| crystal | symmetry | method | calculated band gap E_g [eV] |
|---|---|---|---|
| Ba3Ca2(PO4)3F | P63/m, #176 | HSE06 | 6.94 |